Simulation summary

1. amorphous SiO2 between Pt(111) electrodes, Si atom (bonded to 2 O at 1.62 to 1.63 Å and 2 Pt at 2.29 to 2.33 Å; 2.1 Å into the amorphous SiO2 from the electrode's outer plane) in a stack: PBEsol ΔSCF on r2SCAN geometries (remark: atoms' shifts narrowly missed their lab check; one small model of the interface; the stack has a lower, rebuilt form; the oxide's binding energies are probably too high) Si 2p BE (vs. EF, calibrated to one measured line) 100.97 eV
2. Si4O5N2-covered Si(001), Si atom (bonded to 1 N at 1.80 Å and 3 Si at 2.29 to 2.45 Å; 1.0 Å from the defect's centre; 1.3 Å into the amorphous Si4O5N2 from the interface) at an N vacancy (charge -1; 1.6 Å into the amorphous Si4O5N2 from the interface) in a stack: PBEsol ΔSCF on HSE06 geometries (remark: atoms' shifts narrowly missed their lab check; one small model of the interface; the frozen core made Si's shifts 12% too large in test molecules; not converged with the cell's size) Si 2p chemical shift relative to the same atom in the absence of the defect -1.97 eV, initial-state contribution to the Si 2p core-level shift relative to the same atom without the defect -1.49 eV
3. dissociation of adsorbed Pt(C2H5)F5 into adsorbed Pt(C2H4)F5 and H on Pt(111): r2SCAN+rVV10//rev-vdW-DF2 (remark: this method puts whole depositions too far uphill) reaction energy at infinite separation of the adsorbed species 0.29 eV
4. O vacancy near the a-Al2O3/c-In2O3(001) (bixbyite) interface, interface 2, 4.8 Å deep in bixbyite In2O3, In coordination 4: hybrid DFT (HSE06) (remark: one site in one model; not converged with the cell's size; this method missed its lab check) vertical level above valence band of bixbyite In2O3 (charge +2 to +1) 2.99 eV, Franck-Condon shift in the final state of the +2 → +1 charge transition 0.55 eV, vertical level above valence band of bixbyite In2O3 (charge +1 to +2) 1.56 eV, Franck-Condon shift in the final state of the +1 → +2 charge transition 0.88 eV, ΔQ = (Σ mi ΔR_i²)^½ between charge states +2 and +1 3.6 amu^½ Å